We ran HSE on KCaCrF6 in P-31c and found that its computed band gap is 6.07 eV.
We ran r²SCAN+U on KFeGaF6 in C2/c, monoclinic and found that its computed band gap is 3.04 eV.